## gas-phase dissociative electron attachment e⁻ + Zn(OH)(acac) → Zn(acac)⁻ + OH, acac: acetylacetonato
ωB97M-V//ωB97X-D3(BJ) results
remark: not checked against measurements
reaction threshold energy from thermochemistry at 0 K: 2.82 eV

## gaseous MoH2Cl2⁺, quartet, rearranged, cation of: dichlorodihydridomolybdenum
ωB97M-V//ωB97X-D3(BJ) results
remark: a ground state's spin is unsure
electronic energy of the S = 1/2 state relative to the S = 3/2 state: 0.16 eV

## single Co adatom on monolayer h-BN
rev-vdW-DF2 results
remark: the same calculation in r2SCAN+rVV10 missed its lab check on barriers
adatom migration barrier for hopping in the most favorable direction: 0.118 eV

## Hf(NMe2)4 adsorbed on hydroxylated anatase TiO2(001), with 4.7 terminal OH per nm², not dissociated, surface concentration 0.78E14 cm-2
r²SCAN+rVV10 results
remark: the real surface's reconstruction is left out; at best metastable, as a reacted form is lower in r2SCAN+rVV10
shortest Hf-O bond length between adsorbate and surface: 2.22 Å
shortest N-Ti bond length between adsorbate and surface: 2.04 Å
largest adsorption-induced change in Hf-N bond length: 0.323 Å
largest adsorption-induced change in C-N bond length: 0.031 Å
largest adsorption-induced change in C-H bond length: -0.013 Å

## Zn_Si in CsCl-type RuSi(110) (Ru/Si termination, site depth 4.2 Å)
r²SCAN+rVV10 on rescaled rev-vdW-DF2 geometries results
remark: the same calculation in rev-vdW-DF2 missed its lab check on pure metals
reaction energy ΔE for host + Zn(s) → Zn-substituted host + Si(s): 0.68 eV

## F on O's site in amorphous InGaZnO4 of low density (5.24 g/cm³), at an O site originally bonded to Ga at 1.84 Å, Ga at 1.84 Å, Zn at 2.04 Å, Fermi level at the conduction band minimum, against ½F2 and ½O2
DFT-HSE06 results
remark: a learned potential made the glass; not checked against measurements; one site in one model
formation energy in charge state +1: -0.37 eV

## amorphous Al2O3 with 7.2 OH per nm², reaction [C4H9O3P]H* + MoO2Cl2 → [C4H9O3P]MoO2Cl* + HCl at a full inhibitor layer of butylphosphonic acid (bound by BuPO3H2 + OH* → PC4H10O3* + H2O; 5.4 per nm²), less one molecule per cell,, 1.11 nm² cell, gas at 10 Pa
transition-state theory on r²SCAN+rVV10 results
remark: not checked against measurements; no saddle was found; one patch of a glass that a learned potential made; the products lie above the transition state; the reference layer relaxed to a lower form; the slab has a lower form; with estimated vibrations
log10 of the site-normalized net reaction rate in s⁻¹ at 250 °C, with competing channels neglected: 2.2
log10 of the site-normalized net reaction rate in s⁻¹ at 400 °C, with competing channels neglected: 1.5
log10 of the site-normalized net reaction rate in s⁻¹ at 550 °C, with competing channels neglected: 1.1

## amorphous As2Se3, reaction As-As + H2O → As-OH + H-As of one molecule with one As-As bond, at one 2.57 Å bond picked for a low transition state and for a low product, with the attacked As bonded to 2 Se and 1 As, and the leaving As to 2 Se and 1 As at angles of 97° and 98° to the bond
PBE0-D3(BJ) on r²SCAN+rVV10 geometries results
remark: a learned potential made the glass; a higher saddle may lie on the way
calculated supercell bandgap at the Γ point in the transition state: 2.53 eV

## N(CH$_3$)$_2$ ligand loss from Al(N(CH$_3$)$_2$)Cl* to give AlCl* and N(CH$_3$)$_2$* on the Al-terminated (100) surface of RuAl
harmonic transition-state theory on r²SCAN+rVV10//rev-vdW-DF2 results
remark: the same calculation in rev-vdW-DF2 missed its lab check on barriers
base-10 logarithm of the forward reaction rate constant in s⁻¹ at 200 °C: -1.2
base-10 logarithm of the forward reaction rate constant in s⁻¹ at 300 °C: 1.3
base-10 logarithm of the forward reaction rate constant in s⁻¹ at 400 °C: 3.1
log10 of the reverse rate constant in s⁻¹ at 300 °C, per site at unit coverages: 10.8

## adsorbed HfCl$_4$ on hydroxylated bixbyite-type In$_2$O$_3$(111), 3.4 bridging OH/nm², coverage 0.56 per nm², reacted: split into HfCl3 (on In and O) and Cl (on In), 1 Hf-Cl bond opened
rev-vdW-DF2//r²SCAN+rVV10 results
remark: not checked against measurements; other products may be lower
reactive adsorption energy E$_{ads}$ vs. gas-phase adsorbate (more negative = stronger binding): -2.89 eV

## α-TeO2 [P41212], N on O's site
DFT-r2SCAN results
remark: this charge state isn't settled
N local moment for q = +2 (PAW sphere): 0.44 μB

## Al$_3$Li [Pm-3m, no. 221], Al vacancy (V$_{Al}$)
DFT-r2SCAN results
point-defect relaxation volume from a 108-site supercell calculation: -2.8 Å^3

## TiN (titanium nitride) [Fm-3m, no. 225], Pd on the N site (Pd$_{N}$), chemical potentials bounded by the elemental phases or spontaneous vacancy formation, competing compounds not considered
DFT-r2SCAN results
remark: not checked against measurements
Pd impurity formation energy in the Ti-rich limit, referenced to bulk Pd: 4.03 eV
Pd impurity formation energy in the N-rich limit, referenced to bulk Pd: 6.24 eV

## 2H-tungsten diselenide [P6$_3$/mmc, no. 194], Nb on the W site (Nb$_{W}$)
DFT-HSE06 results
remark: this method missed its lab check
max. stable charge state q: 0.00 e
lower end of the stable charge-state range: -1 e

## gas-phase dissociation Si(NMe2)(OEt)⁺ → Si(OEt)⁺ + NMe2
ωB97M-V//ωB97X-D3(BJ) results
remark: not checked against measurements
dissociation energy D_0: 1.89 eV

## N_i in a stack of amorphous SiO$_2$ between Ru(0001) electrodes at 1.1 excess O per square nanometre, 1.0 Å from the outermost electrode layer at interface 1, areal density 10.5×10¹³ cm⁻²
DFT-r2SCAN results
remark: one site in one model; not checked against measurements
defect formation energy at the electrode Fermi level, referenced to N$_2$ molecules: -1.38 eV